1. In$_2$GaP$_3$ in I-4m2, tetragonal, -2% (001) biaxial strain: SevenNet-0 (machine-learned potential) lowest optical phonon at the zone centre (negative if imaginary) 60.62 cm⁻¹